vitreous GeS2, reaction S-S + HF → S-F + H-S of one molecule with one S-S bond, at one 2.02 Å bond picked for a low product and as typical, with the attacked S bonded to 1 S and 1 Ge, and the leaving S to 1 S and 1 Ge at an angle of 105° to the bond, with the molecule beside it, before it reacts / r²SCAN+rVV10 (remark: a learned potential made the glass) / internuclear distance r(S–S), attacked atom to leaving atom 2.02 Å / d(S–F) between the attacked atom and the F from the molecule 3.48 Å / distance between the F of the molecule and the transferred H 0.95 Å / separation between the departing sulfur and the hydrogen being transferred 5.19 Å